Computed values

r2SCAN+D3(BJ) predicts that zirconium tin selenide (ZrSnSe4) (C2/m, #12) has a mean interlayer distance of 6.175 angstrom.

r2SCAN+D3(BJ) gives Bi2Sb4SeTe8 (C2/m, #12) a mean interlayer distance of 10.34 angstrom.

r2SCAN+D3(BJ) predicts that ordered Hf0.5Zr0.5Se0.5Te1.5 (Cm, #8) has a mean interlayer distance of 6.671 angstrom.

HSE06+D3 predicts that SiTe2 (P2_1/c, #14) has a mean interlayer distance of 6.806 angstrom.

HSE06+D3 predicts that ZrHf2S4Se2 (Cm, #8) has a mean interlayer distance of 6.148 angstrom.

r2SCAN+D3(BJ) predicts that Hf2Sn3S9Se (Cm) has a mean interlayer distance of 5.983 angstrom.

r2SCAN+D3(BJ) gives ordered In0.75Ga0.25Se0.75S0.25 (Pm, #6) a mean interlayer distance of 8.308 angstrom.

rev-vdW-DF2 predicts that ordered WS1.5Se0.5 (Cm, #8) has a mean interlayer distance of 6.298 angstrom.